HSE06-D3//r2SCAN+rVV10 predicts that MoF6 adsorbed on the hydroxylated anatase TiO2 (001) surface (4.7 terminal OH nm⁻²) (associative (non-dissociative) adsorption at 0.78 nm⁻²) (remark: not checked against measurements; the real surface's reconstruction is left out; at best metastable, as a reacted form is lower in r2SCAN+rVV10) has an adsorption energy (negative if bound) of -1.12 eV.